First-principles data

ωB97M-V//r2SCAN+rVV10 predicts that the reaction C2H5* + H* → C2H6(g) (recombinative desorption) at two top atoms that face each other across a trough (Ga-C2H5 and Sb-H) on otherwise unpassivated GaSb(110) surface (1.58 nm² cell) (remark: r2SCAN+rVV10 missed its lab check on barriers) has a ΔE‡ of 1.36 eV and a reverse barrier height with respect to the products in their adsorbed state of 2.34 eV.